With r²SCAN, we obtain for an O atom (bonded to 1 In and 3 Zn; 3.38 Å from the defect) at an O vacancy holding one H (charge +1; as H on metal; the missing O was bonded to 3 In; nearest metals In at 1.9 Å, In at 2.1 Å, In at 2.1 Å, Zn at 3.2 Å and Zn at 3.4 Å) in a-InGaZnO<sub>4</sub> (low density, 4.75 g/cc) (remark: not checked against measurements; a learned potential made the glass; without the cell's charged background, about 0.2 eV higher per unit of positive charge; with the core hole its sign may differ) an initial-state O 1s binding-energy shift (relative to its element's mean in the defect-free film) of 0.32 eV and an initial-state O 1s binding-energy shift (relative to the same atom without the defect) of 0.12 eV.